Computed values

ordered W₀.₅Mo₀.₅Se₂ (space group Pm) / rev-vdW-DF2 / energy relative to the P-6m2 order with 0% unlike pairs -1.634 meV/atom